Calculated properties

HfSiO4 (I41/amd), Fe on Hf's site, charge -2, spin 2, about D2d symmetry, nucleus: O with 1 Si at 1.60 Å and 1 Hf at 2.03 Å, 2.39 Å from the atom with the most spin, mean of 4 alike / HSE06 / net p spin on the atom (in its PAW sphere) 0.017 electrons
monoclinic zirconium(IV) oxide, pair made of F on the O site and Mg on the Zr site, charge 0, spin 1/2, on the O site with 3 Zr at a mean 2.09 Å, about C1 symmetry, nucleus: O with 3 Zr at 2.05 to 2.21 Å, 2.66 Å from the atom with the most spin / HSE06 (remark: this charge is never the stable one) / net p spin on the atom (in its PAW sphere) 0.053 electrons